Simulation summary

Within PET-OMAD-S (machine-learned potential), Ti4Al7Ge (P-1, #2) (closely spaced dopants) is found to have a pair association energy (negative favors association) of 0.132 eV.
Within r2SCAN+rVV10, Cr9Li2Si16 (P1, #1) (closely spaced dopants) (remark: doubtful: it includes the strain energy of another functional's geometry) is found to have a pair association energy (negative favors association) of 0.045 eV.
Within SevenNet-0 (machine-learned potential), NaCd7O8 (Fmmm) (close pair) is found to have a pair association energy (negative favors association) of 0.633 eV.
LaPd4Zn7Ga (Cm, #8) (closely spaced dopants) was studied in PET-OMAD-S (machine-learned potential) (remark: doubtful), where its pair association energy (negative favors association) equals -0.102 eV.
Within BEEF-vdW, Na6Ca3Ge3Se2Br16 (P1) (close pair) (remark: doubtful: it includes the strain energy of another functional's geometry) is found to have a pair association energy (negative favors association) of -1.151 eV.
Cd6Zn2S2AsSe5 (P3m1) (far pair) was studied in r2SCAN+D4 (remark: doubtful: it includes the strain energy of another functional's geometry), where its pair association energy (negative favors association) equals 0.048 eV.
Cs6Pt3CP5 (P1) (middle pair) was studied in r²SCAN, where its pair association energy (negative favors association) equals -0.447 eV.
GaSn7Si6Ge10 (P1, #1) (pair in the far arrangement) was studied in PET-OMAD-S (machine-learned potential) (remark: doubtful: the cells may differ in a second way, such as a distortion that only some of them made, so their differences needn't come from the stated change), where its pair association energy (negative favors association) equals 0.104 eV.
Within SevenNet-l3i5 (machine-learned potential), LaTi7Ni4 (I-4m2) (middle pair) is found to have a pair association energy (negative favors association) of -0.086 eV.
TiIn7As5Sb3 (Cm, #8) (intermediate pair configuration) was studied in HISS (remark: doubtful: it includes the strain energy of another functional's geometry), where its pair association energy (negative favors association) equals 0.149 eV.
Within r2SCAN+rVV10, Li17CoO18 (C2, #5) (intermediate pair configuration) (remark: doubtful: the cells may differ in a second way, such as a distortion that only some of them made, so their differences needn't come from the stated change) is found to have a pair association energy (negative favors association) of -2.205 eV.
Within TM, Ge6Si9Sb (P1, #1) (closely spaced dopants) (remark: doubtful: it includes the strain energy of another functional's geometry) is found to have a pair association energy (negative favors association) of 0.321 eV.
Zr2Sc16As6P9S3 (P1, #1) (closely spaced dopants) was studied in r²SCAN (remark: doubtful: the reference from which the result counts may be unsound), where its pair association energy (negative favors association) equals -0.223 eV.
Within PBEsol, In7PbO12 (P1, #1) (intermediate pair configuration) (remark: doubtful: the reference from which the result counts may be unsound) is found to have a pair association energy (negative favors association) of -0.179 eV.
Within SOGGA, Zr6NiSi5 (C2/m, #12) (closely spaced dopants) (remark: doubtful: it includes the strain energy of another functional's geometry) is found to have a pair association energy (negative favors association) of 1.000 eV.
Within GFN1-xTB (tight binding), BeAl6P2As5 (C2) (close pair) (remark: doubtful: it includes the strain energy of another functional's geometry) is found to have a pair association energy (negative favors association) of 0.213 eV.
Within r2SCAN+D3(BJ), Ga11GeSe6S6 (P3, #143) (pair in the far arrangement) (remark: doubtful: the reference from which the result counts may be unsound) is found to have a pair association energy (negative favors association) of -0.668 eV.
MgAg5Bi2Se8 (P-42m) (middle pair) was studied in HSE06 (remark: doubtful: it includes the strain energy of another functional's geometry), where its pair association energy (negative favors association) equals -0.064 eV.
Within r²SCAN, Cd9Hg6Te2Se13 (Cm) (far pair) is found to have a pair association energy (negative favors association) of -0.144 eV.
Within PET-OMat-S (machine-learned potential), Mg5Pt20Zn13Sn2 (P1, #1) (pair in the far arrangement) is found to have a pair association energy (negative favors association) of 0.284 eV.
Within MACE-MPA-0+D3(BJ) (machine-learned potential), Sc11Ti2Cu13O26 (P1, #1) (pair in the far arrangement) (remark: doubtful: the cells may differ in a second way, such as a distortion that only some of them made, so their differences needn't come from the stated change) is found to have a pair association energy (negative favors association) of 0.270 eV.
W4NiIr5Co6 (Cmc21, #36) (pair in the far arrangement) was studied in HSE06 (remark: doubtful: it includes the strain energy of another functional's geometry), where its pair association energy (negative favors association) equals -0.060 eV.
Within r2SCAN+SOC, La6Sc3Pd2Ir10Sb9 (C2) (middle pair) (remark: doubtful: it includes the strain energy of another functional's geometry) is found to have a pair association energy (negative favors association) of 0.056 eV.
Within PET-MAD-S 1.6 (machine-learned potential), Sn4Si2Ge5N (Amm2, #38) (pair in the far arrangement) (remark: doubtful: the cells may differ in a second way, such as a distortion that only some of them made, so their differences needn't come from the stated change) is found to have a pair association energy (negative favors association) of 0.347 eV.
NaSc7C6 (P21, #4) (pair in the far arrangement) was studied in MACE-MPA-0 (machine-learned potential), where its pair association energy (negative favors association) equals 0.355 eV.
Within OFR2, Na10Pd5S9O (Cm, #8) (closely spaced dopants) (remark: doubtful: it includes the strain energy of another functional's geometry) is found to have a pair association energy (negative favors association) of -0.290 eV.
Mg7PdC4 (Immm, #71) (closely spaced dopants) was studied in HSE06 (remark: doubtful: it includes the strain energy of another functional's geometry), where its pair association energy (negative favors association) equals -0.343 eV.
Zr4IrPt7Ag4 (Immm, #71) (intermediate pair configuration) was studied in HSEsol (remark: doubtful: it includes the strain energy of another functional's geometry), where its pair association energy (negative favors association) equals 0.011 eV.
Sc7TaPt2Pd4Zn2 (Cm, #8) (intermediate pair configuration) was studied in PET-MAD-S 1.6 (machine-learned potential) (remark: doubtful: the cells may differ in a second way, such as a distortion that only some of them made, so their differences needn't come from the stated change), where its pair association energy (negative favors association) equals -0.016 eV.
Ti5MoSe8 (Pm, #6) (intermediate pair configuration) was studied in SevenNet-0 (machine-learned potential), where its pair association energy (negative favors association) equals 0.065 eV.
A sheet of In4S5Br (far pair) was studied in MACE-MPA-0 (machine-learned potential), where its pair association energy (negative favors association) equals 0.619 eV.
Be8PO7 (Cm, #8) (pair in the far arrangement) was studied in PBEsol+SOC (remark: doubtful: it includes the strain energy of another functional's geometry), where its pair association energy (negative favors association) equals -1.589 eV.